DFT results

r2SCAN gives a Ga atom (bonded to 4 O; 3.27 Å from the defect) at an O vacancy holding one H (charge -1; as H on metal; the missing O was bonded to 3 Ga; nearest metals Ga at 1.6 Å, Ga at 1.9 Å, Ga at 2.1 Å, Ga at 3.2 Å and Ga at 3.4 Å) in a-Ga2O3 (remark: not checked against measurements; a learned potential made the glass; metals trap two of the electrons; without the cell's charged background, about 0.2 eV higher per unit of positive charge; with the core hole its sign may differ) a Ga 1s binding energy shift without final-state effects, relative to the Ga average in the defect-free film of 0.38 eV and an initial-state chemical shift of the Ga 1s XPS binding energy from the same atom's defect-free value of -0.05 eV.
r2SCAN predicts that a Ga atom (bonded to 5 O; 2.59 Å from the defect) at interstitial H (charge +1; as a hydroxyl; nearest metals Ga at 2.3 Å, Ga at 2.5 Å, Zn at 2.6 Å, Ga at 2.6 Å and Zn at 3.1 Å) in amorphous Ga-Zn mixed oxide with a molar Ga-to-Zn ratio of 5:1 (remark: not checked against measurements; a learned potential made the glass; without the cell's charged background, about 0.2 eV higher per unit of positive charge; with the core hole its sign may differ) has a Ga 1s binding energy shift without final-state effects, relative to the Ga average in the defect-free film of -0.16 eV and an initial-state chemical shift of the Ga 1s XPS binding energy from the same atom's defect-free value of 0.12 eV.